According to rev-vdW-DF2, the band of the umbrella of CH3 bonded to N (2 modes per cell) at the reacting site after the step O-H* + Mo(NtBu)2(NMe2)2 → O-Mo(NtBu)2(NMe2)* + HNMe2 on alpha-cristobalite SiO₂ (101) surface carrying 4.9 × 10¹⁴ single silanols/cm² (A_cell = 1.6 nm²) (remark: such values missed their lab check in r2SCAN+rVV10; the product may have lower forms) has an ω_harm (intensity-weighted mean) of 1400 cm⁻¹.

According to r²SCAN+rVV10, the band of the bend of H bonded to Ge and Si (the higher in wavenumber of 2 such; one mode per cell) at the reacting site after the step GeH3* → GeH* + H2(g) (at two bonded surface atoms (Si-GeH3 and Si-H)) on (110)-oriented silicon with hydrogen surface termination outside the reaction site (A_cell = 1.3 nm²) (remark: the product may have lower forms) has a harmonic vibrational frequency of 809 cm⁻¹ and a harmonic wavenumber with deuterium substituted for hydrogen of 573 cm⁻¹.

According to r2SCAN meta-GGA, the vacancy–H complex (Vac_Si–Hᵢ) in 4H-carborundum (P6₃mc) (4H polytype, charge -2, C1 but nearly Cs symmetry, local vibrational mode: the 2nd highest of 3, a bend or wag of H across its bond to C) has a harmonic frequency of 1045 cm⁻¹ and a harmonic vibrational frequency with carbon-13 substituted for carbon-12 at a neighbouring site 1.10 Å from the defect's hydrogen atom of 1039 cm⁻¹.

According to rev-vdW-DF2, the band of the umbrella of CH3 bonded to N (mixed with the antisymmetric deformation of CH3 bonded to Si; 2 modes per cell) at the reacting site after the step N-H* + SiMe2(NMe2)2 → N-SiMe2(NMe2)* + HNMe2 on (0001) face of beta-Si₃N₄ carrying 6.0 NH₂ sites and 6.0 NH sites per nm² (A_cell = 1.5 nm²) (remark: such values missed their lab check in r2SCAN+rVV10; the product may have lower forms) has an ω_harm (intensity-weighted mean) of 1409 cm⁻¹.

According to r2SCAN meta-GGA, the C–S complex (C_O–S_O) in monoclinic hafnium dioxide (P2₁/c) (charge -2, at a 4-fold site of O and a 3-fold site of O, C1 symmetry, local vibrational mode: the only one) (remark: its lab check passed, but had no case like this; may lie within the host's longitudinal optical band) has a harmonic frequency of 869 cm⁻¹ and a harmonic frequency with ¹³C substituted for ¹²C at the defect C atom of 842 cm⁻¹.

At the ωB97X-D3(BJ) level, gaseous ReF2⁻ (quintet, anion of: rhenium difluoride) shows a harmonic vibrational wavenumber (mode 1 of 4, in increasing order) of 140 cm⁻¹, a harmonic vibrational wavenumber (mode 2 of 4, in increasing order) of 141 cm⁻¹, a harmonic vibrational wavenumber (mode 3 of 4, in increasing order) of 529 cm⁻¹ and a harmonic vibrational wavenumber (mode 4 of 4, in increasing order) of 557 cm⁻¹.